{"formula": "TlTiSn₂Cl₈", "sg": "P-1, no. 2", "xc": "HSE06", "calculated band gap [eV]": 2.63}
{"formula": "TiMnRh2", "sg": "P4/mmm", "xc": "r2SCAN", "worst-axis resistivity scaling figure of merit ρ_0 × λ [×10⁻¹⁶ Ω m²]": 79.5}